DFT results

Calculations on triclinic Hf2Cl4I3Br (space group P1) with rVV10 yield a shear modulus (Hill average) of 7.62 GPa, a Young's modulus (Hill average) of 19.41 GPa, a highest zone-centre vibration of the computed cell of 288.5 cm⁻¹, an energy of mixing from HfCl2Br2 and HfCl2I2 in the P2/c structure of 2.178 meV/atom and a Poisson's ratio (Hill average) of 0.273.

With r²SCAN, we obtain for hexagonal magnesium zinc oxide (Mg5ZnO6) (space group P-6m2) (+1% biaxial strain in the (11-20) plane) a mean lattice thermal conductivity at 300 K of 28.89 W/(m K), a lattice thermal conductivity across the c axis at 300 K of 28.57 W/(m K), a lattice thermal conductivity along the c axis at 300 K of 29.54 W/(m K) and a mean lattice thermal conductivity at 300 K with a single isotope of each element of 30.07 W/(m K).